First-principles data

We ran LAK ΔSCF on r²SCAN geometries on an O atom (bonded to 3 Hf at 2.01 to 2.22 Å; 2.9 Å from the defect's centre; 4.8 Å into the monoclinic HfO2(001) from the electrode's outer plane) at Cl on O's site (2.2 Å into the monoclinic HfO2(001) from the electrode's outer plane) in a stack of Ti3AlC–monoclinic HfO2–Ti3AlC junction with all three layers (001)-oriented (remark: atoms' shifts narrowly missed their lab check; one small model of the interface; the stack's own moments are left out) and found that its O 1s core-level shift relative to the same atom in the defect-free structure is -0.26 eV.
We ran PBEsol ΔSCF on HSE06 geometries on an O atom (bonded to 3 Zn at 1.96 to 2.04 Å and 1 In at 2.14 Å; 2.9 Å from the defect's centre; 2.8 Å into the amorphous InGaZn4O7 from the interface) at an O vacancy with added N (charge 0; spin moment 1 μB; 2.2 Å into the amorphous InGaZn4O7 from the interface) in a stack of a-Al2O3 on a-InGaZn4O7 (remark: atoms' shifts narrowly missed their lab check; one small model of the interface; the mean of any spin-split line) and found that its O 1s core-level shift relative to the same atom in the defect-free structure is -0.09 eV.
When an O atom (neighbours Ga at 1.83 Å (which has 4 O), Zn at 1.95 Å (4 O), Ga at 1.96 Å (3 O); 2.96 Å from the defect) at an O vacancy with one H 2.0 Å away (charge -1; as H on metal; the missing O was bonded to 1 In and 2 Ga; the metals nearest to the vacant site are Ga at 1.5 Å, In at 1.6 Å, Ga at 2.3 Å, Ga at 3.3 Å and Zn at 3.6 Å) in amorphous 1:4:1 indium-gallium-zinc oxide is calculated with r²SCAN ΔSCF (remark: not checked against measurements; a learned potential made the glass; metals trap two of the electrons, and in HSE06 such forms are almost never as stable as charge +1; without the cell's charged background, about 0.2 eV higher per unit of positive charge), the O 1s binding energy relative to the average for oxygen in the defect-free film is 0.26 eV.
When a magnesium–silicon defect pair (Mg_{Al}–Si_{Al}) in rhombohedral perovskite LaAlO3 (charge 0, atom: O with 1 Si at 1.75 Å, 1 Mg at 2.06 Å and 4 La at 2.53 to 2.86 Å, 1.7 Å from the defect) is calculated with HSE06 ΔSCF on r²SCAN geometries (remark: such values missed their lab check), the ΔBE(O 1s) vs. defect-free bulk is 0.18 eV.
When a scandium–vacancy defect pair (Sc_{Mg}–V_{Mg}) in MgO (charge -1, atom: O with 4 Mg at 2.00 to 2.11 Å and 1 Sc at 2.03 Å, 2.0 Å from the defect) is calculated with PBEsol ΔSCF on r²SCAN geometries (remark: such values missed their lab check), the ΔBE(O 1s) vs. defect-free bulk is -0.64 eV.
We ran RPBE ΔSCF on r²SCAN+rVV10 geometries on an O atom (bonded to Mo, and to Cu of the surface) of intact adsorbed MoO2Cl2 on pristine Cu(100) (adsorbed at an areal density of 0.99/nm²) (remark: not checked against measurements; at best metastable, as a reacted form is lower) and found that its ΔBE(O 1s) vs. O bonded to Mo in MoO2Cl2(g) (adsorbate-free surface work function Φ added) is -3.49 eV.
When an O atom (of a hydroxyl; neighbours Zn at 1.97 Å (which has 4 O), Zn at 1.97 Å (4 O), Zn at 2.10 Å (4 O); H at 0.986 Å; 0.99 Å from the defect) at interstitial H (charge +1; as a hydroxyl; nearest metals Zn at 2.4 Å, Zn at 2.5 Å, Zn at 2.6 Å, Ga at 2.9 Å and Zn at 3.2 Å) in amorphous In-Ga-Zn oxide (In:Ga:Zn = 2:1:3) is calculated with r²SCAN ΔSCF (remark: a learned potential made the glass; includes a lasting rearrangement of the glass; without the cell's charged background, about 0.2 eV higher per unit of positive charge), the O 1s binding energy relative to the average for oxygen in the defect-free film is 2.05 eV.
We ran HSE06 ΔSCF on r²SCAN geometries on an O atom (of a hydroxyl; neighbours Ga at 1.87 Å (which has 4 O), Ga at 2.03 Å (5 O); H at 0.971 Å; 0.97 Å from the defect) at interstitial H (charge -1; as a hydroxyl; nearest metals Ga at 2.4 Å, Ga at 2.6 Å, Ga at 2.8 Å, Ga at 2.9 Å and Ga at 3.1 Å) in amorphous Ga-Zn oxide (Ga:Zn = 2:1) (remark: a learned potential made the glass; metals trap two of the electrons; without the cell's charged background, about 0.2 eV higher per unit of positive charge) and found that its O 1s binding energy relative to the average for oxygen in the defect-free film is 1.65 eV.
We ran r²SCAN ΔSCF on the O atom (of those within 4 Å) whose 1s level changes most at an O vacancy (charge 0) in amorphous In-Ga-Zn oxide (In:Ga:Zn = 2:1:2) (remark: not checked against measurements; a learned potential made the glass; some sites may ionize in a larger cell; some sites include a lasting rearrangement of the glass) and found that its ΔEB(O 1s) averaged over the 3 sites with a first coordination shell of 1 In and 2 Ga, measured from the mean O value in the film without defects is 0.05 eV.
When a random atom in amorphous Ga2O3 (free of defects) is calculated with HSE06 ΔSCF on r²SCAN geometries (remark: not checked against measurements; a learned potential made the glass), the average O 1s binding energy shift of the 5 O atoms coordinated by 4 Ga, with respect to the O average in the defect-free film is -0.05 eV.
We ran LAK ΔSCF on r²SCAN geometries on an O atom (bonded to 3 Hf at 2.06 to 2.08 Å; 2.5 Å from the defect's centre; 3.5 Å into the monoclinic HfO2(010) from the electrode's outer plane) at an O vacancy (4.0 Å into the monoclinic HfO2(010) from the electrode's outer plane) in a stack of m-HfO2(010) clad between Mo(110) electrode layers (remark: atoms' shifts narrowly missed their lab check; one small model of the interface) and found that its O 1s core-level shift relative to the same atom in the defect-free structure is -0.09 eV.
When an O atom (bonded to 1 Al at 1.81 Å and 2 Hf at 1.96 to 2.12 Å; bonded to the added Al; 2.0 Å into the monoclinic HfO2(001) from the electrode's outer plane) at Al on Ta's site (0.3 Å outside the electrode's outer plane) in a stack of TaN–monoclinic HfO2–TaN junction with all three layers (001)-oriented is calculated with r²SCAN ΔSCF (remark: atoms' shifts narrowly missed their lab check; one small model of the interface; the stack has a lower, rebuilt form; includes a wider rearrangement of the stack), the O 1s core-level shift relative to the same atom in the defect-free structure is 0.94 eV.
We ran r²SCAN ΔSCF on an O atom (neighbours Ga at 1.92 Å (which has 4 O), Zn at 2.04 Å (4 O), Zn at 2.16 Å (5 O), In at 2.25 Å (5 O); 2.76 Å from the defect) at an O vacancy holding one H (charge +1; as H on metal; the missing O was bonded to 2 In and 2 Zn; nearest metals Zn at 1.8 Å, In at 2.2 Å, In at 2.2 Å, Zn at 2.9 Å and Zn at 3.5 Å) in amorphous In-Ga-Zn oxide (In:Ga:Zn = 5:1:3) (remark: not checked against measurements; a learned potential made the glass; without the cell's charged background, about 0.2 eV higher per unit of positive charge) and found that its O 1s binding energy relative to the average for oxygen in the defect-free film is 0.54 eV.
We ran r²SCAN ΔSCF on HSE06 geometries on an O atom (bonded to 3 Zr at 2.06 to 2.29 Å; 3.2 Å from the defect's centre; 5.8 Å into the amorphous ZrO2 from the other interface) at an O vacancy (charge +1; spin moment 1 μB; 5.7 Å into the amorphous ZrO2 from the interface) in a stack of a-ZrO2 on a-Al2O3 (remark: atoms' shifts narrowly missed their lab check; one small model of the interface; the mean of any spin-split line) and found that its O 1s core-level shift relative to the same atom in the defect-free structure is 0.09 eV.
We ran LAK ΔSCF on r²SCAN geometries on an O atom (neighbours Zn at 2.05 Å (which has 4 O), In at 2.09 Å (5 O), In at 2.22 Å (6 O), In at 2.22 Å (6 O); 3.5 Å from the defect) at an O vacancy holding one H (charge -1; as H on metal; the missing O was bonded to 2 In and 1 Zn; nearest metals In at 1.4 Å, In at 2.0 Å, Zn at 3.1 Å, Zn at 3.2 Å and In at 3.7 Å) in non-crystalline In-Zn oxide of metal composition In:Zn = 2:1 (remark: not checked against measurements; a learned potential made the glass; metals trap two of the electrons, and in HSE06 such forms are almost never as stable as charge +1; includes a lasting rearrangement of the glass; without the cell's charged background, about 0.2 eV higher per unit of positive charge) and found that its O 1s binding energy relative to the average for oxygen in the defect-free film is 0.08 eV.
When an O atom (neighbours Ga at 1.81 Å (which has 4 O), Zn at 1.96 Å (5 O), In at 2.11 Å (6 O)) in amorphous 1:3:6 indium-gallium-zinc oxide (quenched sample no. 6, free of defects) is calculated with r²SCAN ΔSCF (remark: not checked against measurements; a learned potential made the glass), the O 1s binding energy relative to the average for oxygen in the defect-free film is -0.35 eV.